DFT results

compound  symmetry  theory  result
Al2Au2U  P4/nmm, No. 129  r2SCAN  plasma frequency 3.03 eV; root mean square (RMS) electron velocity on the Fermi surface 3.33 ×10⁵ m/s; electrical resistivity times electron MFP 19.1 ×10⁻¹⁶ Ω m²; plasma frequency along the direction where it is lowest 2.80 eV; maximum plasma frequency 3.13 eV; figure of merit ρλ along the optimal transport axis 18.0 ×10⁻¹⁶ Ω m²
TiIr5  Cmmm  r2SCAN  plasma frequency 5.54 eV; root mean square (RMS) electron velocity on the Fermi surface 4.63 ×10⁵ m/s; electrical resistivity times electron MFP 8.21 ×10⁻¹⁶ Ω m²; plasma frequency along the direction where it is lowest 4.04 eV; maximum plasma frequency 6.33 eV; figure of merit ρλ along the optimal transport axis 6.69 ×10⁻¹⁶ Ω m²
RuSnSe  P2_1/c, No. 14  r2SCAN  plasma frequency 2.55 eV; root mean square (RMS) electron velocity on the Fermi surface 2.70 ×10⁵ m/s; electrical resistivity times electron MFP 22.8 ×10⁻¹⁶ Ω m²; plasma frequency along the direction where it is lowest 2.11 eV; maximum plasma frequency 2.82 eV; figure of merit ρλ along the optimal transport axis 19.1 ×10⁻¹⁶ Ω m²
InPd5Ni2La2  P4/mbm, No. 127  r2SCAN  plasma frequency 2.41 eV; root mean square (RMS) electron velocity on the Fermi surface 3.04 ×10⁵ m/s; electrical resistivity times electron MFP 29.7 ×10⁻¹⁶ Ω m²; plasma frequency along the direction where it is lowest 1.82 eV; maximum plasma frequency 3.29 eV; figure of merit ρλ along the optimal transport axis 17.1 ×10⁻¹⁶ Ω m²
AgAuSb4  P21/c  r2SCAN+rVV10  plasma frequency 4.53 eV; root mean square (RMS) electron velocity on the Fermi surface 7.07 ×10⁵ m/s; electrical resistivity times electron MFP 18.1 ×10⁻¹⁶ Ω m²; plasma frequency along the direction where it is lowest 4.44 eV; maximum plasma frequency 4.66 eV; figure of merit ρλ along the optimal transport axis 17.1 ×10⁻¹⁶ Ω m²
TaAuAl2  P4/mmm  r2SCAN  plasma frequency 4.82 eV; root mean square (RMS) electron velocity on the Fermi surface 6.70 ×10⁵ m/s; electrical resistivity times electron MFP 16.4 ×10⁻¹⁶ Ω m²; plasma frequency along the direction where it is lowest 4.55 eV; maximum plasma frequency 5.32 eV; figure of merit ρλ along the optimal transport axis 11.8 ×10⁻¹⁶ Ω m²
Pd9Ca3GeB2  P-3m1, No. 164  r2SCAN  plasma frequency 3.16 eV; root mean square (RMS) electron velocity on the Fermi surface 4.33 ×10⁵ m/s; electrical resistivity times electron MFP 23.0 ×10⁻¹⁶ Ω m²; plasma frequency along the direction where it is lowest 3.04 eV; maximum plasma frequency 3.39 eV; figure of merit ρλ along the optimal transport axis 19.3 ×10⁻¹⁶ Ω m²
In4RhYb  Pmma, No. 51  r2SCAN  plasma frequency 3.21 eV; root mean square (RMS) electron velocity on the Fermi surface 4.89 ×10⁵ m/s; electrical resistivity times electron MFP 25.2 ×10⁻¹⁶ Ω m²; plasma frequency along the direction where it is lowest 2.97 eV; maximum plasma frequency 3.63 eV; figure of merit ρλ along the optimal transport axis 20.6 ×10⁻¹⁶ Ω m²
MnCrMoV  F-43m, No. 216  r2SCAN  plasma frequency 4.29 eV; root mean square (RMS) electron velocity on the Fermi surface 3.75 ×10⁵ m/s; electrical resistivity times electron MFP 11.3 ×10⁻¹⁶ Ω m²; spin polarization of the current -13 %
RuHfSr3O7  I4mm, No. 107  r2SCAN  plasma frequency 1.86 eV; root mean square (RMS) electron velocity on the Fermi surface 2.94 ×10⁵ m/s; electrical resistivity times electron MFP 47.6 ×10⁻¹⁶ Ω m²; plasma frequency along the direction where it is lowest 0.16 eV; maximum plasma frequency 2.27 eV; figure of merit ρλ along the optimal transport axis 31.9 ×10⁻¹⁶ Ω m²
PaYNa2Te4  P2/m, No. 10  r2SCAN+rVV10  plasma frequency 0.93 eV; root mean square (RMS) electron velocity on the Fermi surface 2.15 ×10⁵ m/s; electrical resistivity times electron MFP 127 ×10⁻¹⁶ Ω m²; plasma frequency along the direction where it is lowest 0.38 eV; maximum plasma frequency 1.33 eV; figure of merit ρλ along the optimal transport axis 67.2 ×10⁻¹⁶ Ω m²
InPt2Mg6  Immm, No. 71  r2SCAN  plasma frequency 4.25 eV; root mean square (RMS) electron velocity on the Fermi surface 5.87 ×10⁵ m/s; electrical resistivity times electron MFP 17.4 ×10⁻¹⁶ Ω m²; plasma frequency along the direction where it is lowest 4.08 eV; maximum plasma frequency 4.38 eV; figure of merit ρλ along the optimal transport axis 16.9 ×10⁻¹⁶ Ω m²
BiPd5Sb  P4/mmm, No. 123  r2SCAN  plasma frequency 4.77 eV; root mean square (RMS) electron velocity on the Fermi surface 4.72 ×10⁵ m/s; electrical resistivity times electron MFP 11.4 ×10⁻¹⁶ Ω m²; plasma frequency along the direction where it is lowest 4.61 eV; maximum plasma frequency 4.85 eV; figure of merit ρλ along the optimal transport axis 10.5 ×10⁻¹⁶ Ω m²
Zr4Mg3  P6_3/m, No. 176  r2SCAN  plasma frequency 2.09 eV; root mean square (RMS) electron velocity on the Fermi surface 2.18 ×10⁵ m/s; electrical resistivity times electron MFP 27.9 ×10⁻¹⁶ Ω m²; plasma frequency along the direction where it is lowest 1.79 eV; maximum plasma frequency 2.60 eV; figure of merit ρλ along the optimal transport axis 17.1 ×10⁻¹⁶ Ω m²
NiFe2  P-3m1, No. 164  r2SCAN  plasma frequency 6.76 eV; root mean square (RMS) electron velocity on the Fermi surface 4.58 ×10⁵ m/s; electrical resistivity times electron MFP 6.83 ×10⁻¹⁶ Ω m²; plasma frequency along the direction where it is lowest 6.23 eV; maximum plasma frequency 7.01 eV; figure of merit ρλ along the optimal transport axis 6.02 ×10⁻¹⁶ Ω m²
IrV6Sb  Pm-3, No. 200  r2SCAN  plasma frequency 2.42 eV; root mean square (RMS) electron velocity on the Fermi surface 1.79 ×10⁵ m/s; electrical resistivity times electron MFP 16.1 ×10⁻¹⁶ Ω m²
Ti9C2N4  P-3c1, No. 165  r2SCAN  plasma frequency 2.59 eV; root mean square (RMS) electron velocity on the Fermi surface 2.04 ×10⁵ m/s; electrical resistivity times electron MFP 16.3 ×10⁻¹⁶ Ω m²; plasma frequency along the direction where it is lowest 2.55 eV; maximum plasma frequency 2.61 eV; figure of merit ρλ along the optimal transport axis 15.8 ×10⁻¹⁶ Ω m²
Nb2Ni3Ge  P63/mmc  r2SCAN  plasma frequency 3.11 eV; root mean square (RMS) electron velocity on the Fermi surface 3.13 ×10⁵ m/s; electrical resistivity times electron MFP 16.9 ×10⁻¹⁶ Ω m²; plasma frequency along the direction where it is lowest 2.80 eV; maximum plasma frequency 3.66 eV; figure of merit ρλ along the optimal transport axis 13.0 ×10⁻¹⁶ Ω m²
BaPdAuGaSn  P4/nmm  r2SCAN  plasma frequency 4.29 eV; root mean square (RMS) electron velocity on the Fermi surface 5.69 ×10⁵ m/s; electrical resistivity times electron MFP 15.8 ×10⁻¹⁶ Ω m²; plasma frequency along the direction where it is lowest 2.68 eV; maximum plasma frequency 4.90 eV; figure of merit ρλ along the optimal transport axis 11.8 ×10⁻¹⁶ Ω m²
Ag6MgSr2  P-3m1, No. 164  r2SCAN  plasma frequency 4.61 eV; root mean square (RMS) electron velocity on the Fermi surface 6.64 ×10⁵ m/s; electrical resistivity times electron MFP 17.0 ×10⁻¹⁶ Ω m²; plasma frequency along the direction where it is lowest 4.60 eV; maximum plasma frequency 4.64 eV; figure of merit ρλ along the optimal transport axis 14.8 ×10⁻¹⁶ Ω m²
Rh5Zr3  Cmmm, No. 65  r2SCAN  plasma frequency 3.32 eV; root mean square (RMS) electron velocity on the Fermi surface 4.24 ×10⁵ m/s; electrical resistivity times electron MFP 20.4 ×10⁻¹⁶ Ω m²; plasma frequency along the direction where it is lowest 2.93 eV; maximum plasma frequency 3.57 eV; figure of merit ρλ along the optimal transport axis 18.5 ×10⁻¹⁶ Ω m²
La2Ir4CuGa3  P-4m2  r2SCAN  plasma frequency 3.24 eV; root mean square (RMS) electron velocity on the Fermi surface 4.33 ×10⁵ m/s; electrical resistivity times electron MFP 21.2 ×10⁻¹⁶ Ω m²; plasma frequency along the direction where it is lowest 2.04 eV; maximum plasma frequency 3.69 eV; figure of merit ρλ along the optimal transport axis 16.3 ×10⁻¹⁶ Ω m²
Ca2La2Mg3  Cmmm  r2SCAN  plasma frequency 2.02 eV; root mean square (RMS) electron velocity on the Fermi surface 2.94 ×10⁵ m/s; electrical resistivity times electron MFP 38.6 ×10⁻¹⁶ Ω m²; plasma frequency along the direction where it is lowest 1.44 eV; maximum plasma frequency 2.34 eV; figure of merit ρλ along the optimal transport axis 30.6 ×10⁻¹⁶ Ω m²
Zn2Cu2Y  P4/nmm, No. 129  r2SCAN  plasma frequency 6.02 eV; root mean square (RMS) electron velocity on the Fermi surface 6.97 ×10⁵ m/s; electrical resistivity times electron MFP 9.78 ×10⁻¹⁶ Ω m²; plasma frequency along the direction where it is lowest 4.87 eV; maximum plasma frequency 6.52 eV; figure of merit ρλ along the optimal transport axis 8.31 ×10⁻¹⁶ Ω m²